First-principles data

1. Ga3B2As5 (Imm2): DFT-LDA volume 18.4 Å³ per atom
2. SrPdH<sub>4</sub> (Immm, #71), +3% [001]/[100] shear strain: HSEsol lowest optical phonon at the zone centre (negative if imaginary) 109.5 cm⁻¹
3. MgZn2CdS2Se2 (Pm): HSE06 hybrid DFT energy of formation -1.00 eV per atom
4. Mo<sub>2</sub>Co<sub>3</sub>Ag (P-6m2, #187): AM05 (remark: doubtful: it includes the strain energy of another functional's geometry) energy of formation 0.28 eV per atom
5. RbSr<sub>2</sub>O<sub>6</sub>At (R-3, #148): r2SCAN meta-GGA static permittivity 9.1
6. W5VN6 (P-6m2): MACE-MPA-0 (machine-learned potential) bulk modulus 449 GPa
7. Pt<sub>2</sub>Si (Fm-3m, #225): PET-OMat-S (machine-learned potential) energy of formation -0.71 eV per atom [experimental value: Pt2Si (I4/mmm): formation enthalpy -213 kJ/mol (298 K)]
8. Ca<sub>4</sub>PoTe<sub>3</sub> (Pm-3m, #221): r2SCAN meta-GGA mean electronic relative permittivity 6.090, long-wavelength refractive index (mean over directions) 2.468, birefringence (extraordinary less ordinary index) 0.000